Computed values

Ga<sub>2</sub>BeO<sub>4</sub> (Pnma) by DFT (r2SCAN) -> volume 9.4 Å³ per atom
Sn<sub>4</sub>GaInK<sub>2</sub> (P2<sub>1</sub>2<sub>1</sub>2<sub>1</sub>) by Boltzmann equation in r2SCAN+rVV10 -> share of the lattice thermal conductivity that is tunnelling between modes at 300 K by the Boltzmann equation in r2SCAN 16.65 %, ratio of the best direction's lattice thermal conductivity to the worst's at 300 K by the Boltzmann equation in r2SCAN 1.15, lattice thermal conductivity in its worst direction at 300 K by the Boltzmann equation in r2SCAN 1.03 W/(m K), mean width of the phonons, as a share of their frequency, at 300 K by the Boltzmann equation in r2SCAN 2.62 %, mean lattice thermal conductivity at 300 K by the Boltzmann equation in r2SCAN 1.10 W/(m K)